Calculated properties

Within r²SCAN, S on N's site next to Zr on Al's site in wurtzite AlN [P63mc] (in its lowest form at each charge) (remark: not checked against measurements) is found to have a min eig(P_ij), elastic dipole tensor, q = +1, E_F − E_VBM = 0 (positive for expansion) of 26.6 eV, a middle eigenvalue of the elastic dipole tensor, charge state +1, E_F at the valence band maximum (positive for lattice expansion) of 29.0 eV and a largest principal elastic dipole component, q = +1, Fermi level referenced to and set at the VBM (positive sign for lattice dilation) of 30.0 eV.
Within r2SCAN+rVV10, a gain peak (mostly the Si-H stretch of SiH bonded to three Si; the lower in wavenumber of 2 such) in the infrared difference spectrum (after less before, reacting groups only, field normal to the surface, 20 cm-1 line width) of the step Si-H* + CoCp2 → Si-C5H5* + CoH(C5H5) on Si(100)-(2×1)-H phase with all dimers doubly occupied as H–Si–Si–H (1.2 nm² supercell) (remark: the product may have lower forms) is found to have a harmonic frequency of 2183 1/cm.